DFT results

PBEsol gives Cd6 Se5 Te1 (#146) a hole effective mass m_h* harmonically averaged over directions of 0.163 m_0.
GFN1-xTB (tight binding) predicts that WMoS2Se2 (Pm) has a hole effective mass m_h* harmonically averaged over directions of 0.685 m_0.
PBEsol gives ordered Ba0.5Sr0.5TiO3 (#38) (in the unit cell of BaSrZr2O6) a hole effective mass m_h* harmonically averaged over directions of 1.406 m_0.
PBE gives La3 Lu1 O6 (#8) (remark: doubtful) a hole effective mass m_h* harmonically averaged over directions of 3.284 m_0.
PBEsol predicts that AlGaMgO4 (R3m) (at 6 GPa) has a hole effective mass m_h* harmonically averaged over directions of 1.047 m_0.
revPBE predicts that sphalerite (ZnS) (+2.4% (001) biaxial strain, out-of-plane dimension fixed) has a hole effective mass m_h* harmonically averaged over directions of 0.372 m_0. Experiment gives unstrained ZnS (zincblende, F-43m) a hole mass of 0.59 m_e (300 K).
LDA predicts that B2 N3 Sc1 (#12) (in the unit cell of AlB2N3) (remark: doubtful: the cells may differ in a second way, such as a distortion that only some of them made, so their differences needn't come from the stated change) has a hole effective mass m_h* harmonically averaged over directions of 2.014 m_0.
rev-vdW-DF2 gives Pb4SSe3 (Pmm2) (remark: doubtful) a hole effective mass m_h* harmonically averaged over directions of 0.122 m_0.
rev-vdW-DF2 predicts that Ge2Si (I-4m2) (+1% biaxial strain in the (110) plane) has a hole effective mass m_h* harmonically averaged over directions of 0.071 m_0, a ΔE vs. the undeformed cell of 1.843 meV atom⁻¹ and a mean in-plane stress σ_∥ (positive = tensile) of 1.283 GPa.
LAK gives HfSnO4 (Pmmm) a hole effective mass m_h* harmonically averaged over directions of 1.690 m_0.
PBE+D3(BJ) gives cubic BaCl2 (#225) a hole effective mass m_h* harmonically averaged over directions of 1.171 m_0.
LDA gives C1 I4 Mg4 (#139) a hole effective mass m_h* harmonically averaged over directions of 0.515 m_0.